| formula | case | method | remark | enthalpy at 298 K relative to the separated reactants [kJ/mol] |
|---|---|---|---|---|
| pre-reactive complex in the gas-phase reaction of RhCl(PF3)2 with (CH3)2NNH2 forming Rh(CH3N(CH3)NH)(PF3)2 and HCl | singlet spin state | PW6B95-D3(BJ)//ωB97X-D3(BJ) | not checked against measurements | -153.9 |
| the reactant complex of the gas-phase reaction Ru(acac)2(CO) + C6H5OH → RuH(OC6H5)(acac)2(CO) | singlet; second reactant: a molecular model of a phenolic hydroxyl; surface modeled: an oxidised carbon mask, or a resist; acac: acetylacetonate | ωB97M-V//ωB97X-D3(BJ) | not checked against measurements | -87.5 |
| intermediate in the gas-phase ligand metathesis MoBr4 + AlI3 → MoBr3I + AlBrI2 | 2S + 1 = 3, old and new bonds coexisting | ωB97M-V//ωB97X-D3(BJ) | not checked against measurements | -74.2 |
| reactant complex of the gas-phase reaction Ru(C2H5)Cp(CO)2 + SiF(OH)(OSiH3)2 → Ru(OSiF(OSiH3)2)Cp(CO)2 + C2H6 | singlet; second reactant: a molecular model of a silanol beside a fluoride; surface modeled: silica | ωB97M-V//ωB97X-D3(BJ) | not checked against measurements | -25.8 |
| intermediate in the gas-phase ligand metathesis HfHI3 + BH3 → HfH2I2 + BH2I | singlet state, after bond formation but before bond cleavage | PW6B95-D3(BJ)//ωB97X-D3(BJ) | not checked against measurements | -108.5 |
| an intermediate of the gas-phase ligand exchange Ru(acac)2(CO)2 + AlH3 → RuH(acac)(CO)2 + AlH2(acac) | singlet, with both the old and the new bonds; acac: acetylacetonate | ωB97M-V//ωB97X-D3(BJ) | not checked against measurements | -164.1 |
| the reactant complex of the gas-phase insertion HfI4 + SiF2 → Hf(SiF2I)I3 | singlet | PBE0-D3(BJ)//ωB97X-D3(BJ) | not checked against measurements | -35.8 |
| reactant complex of the gas-phase protolysis TaH2Cp2F + HF → TaHCp2F2 + H2 | singlet spin state | ωB97M-V//ωB97X-D3(BJ) | not checked against measurements | -54.4 |